Calculated properties

## 4H-Ge, (0001)-oriented surface, 13.4 Å film, hydrogen-capped
r2SCAN meta-GGA results
distance between the slab's top and bottom atomic planes, not counting H: 10.58 Å
shortest distance between non-H atoms: 2.441 Å

## Si, (001)-oriented surface, 10.9 Å film, hydrogen-capped
DFT (PBEsol) results
distance between the slab's top and bottom atomic planes, not counting H: 9.459 Å
shortest distance between non-H atoms: 2.342 Å

## SiGe [Imm2], (110) surface, 6.9 Å film, hydrogen-capped
r2SCAN meta-GGA results
distance between the slab's top and bottom atomic planes, not counting H: 4.577 Å
shortest distance between non-H atoms: 2.365 Å

## diamond cubic Sn, (001)-oriented surface, 8.3 Å film, hydrogen-capped
DFT (PBE) results
distance between the slab's top and bottom atomic planes, not counting H: 6.508 Å
shortest distance between non-H atoms: 2.851 Å

## zinc-blende SiC, (110)-oriented surface, 4.6 Å film, hydrogen-capped
DFT (PBEsol) results
distance between the slab's top and bottom atomic planes, not counting H: 3.051 Å
shortest distance between non-H atoms: 1.867 Å

## Si₂GeSn [P3m1, #156], (112̄0)-oriented surface, 4.1 Å film, hydrogen-capped
r2SCAN meta-GGA results
distance between the slab's top and bottom atomic planes, not counting H: 2.098 Å
shortest distance between non-H atoms: 2.350 Å

## GeSi₃ [R3m, #160], (112̄0)-oriented surface, 15.5 Å film, hydrogen-capped
r2SCAN meta-GGA results
distance between the slab's top and bottom atomic planes, not counting H: 13.63 Å
shortest distance between non-H atoms: 2.343 Å

## SnGe [Pmm2, #25], (100)-oriented surface, 11.0 Å film, hydrogen-capped
DFT (PBE) results
distance between the slab's top and bottom atomic planes, not counting H: 8.855 Å
shortest distance between non-H atoms: 2.487 Å

## SnSi₂Ge₃ [I4̄m2, #119], (100)-oriented surface, 8.2 Å film, hydrogen-capped
DFT (PBE) results
distance between the slab's top and bottom atomic planes, not counting H: 6.282 Å
shortest distance between non-H atoms: 2.410 Å

## SiSn [Pmm2, #25], (100)-oriented surface, 14.7 Å film, hydrogen-capped
DFT (PBEsol) results
distance between the slab's top and bottom atomic planes, not counting H: 12.85 Å
shortest distance between non-H atoms: 2.348 Å

## SnSi2 [P-3m1], (11-20) surface, 8.3 Å film, hydrogen-capped
DFT (PBE) results
distance between the slab's top and bottom atomic planes, not counting H: 6.411 Å
shortest distance between non-H atoms: 2.356 Å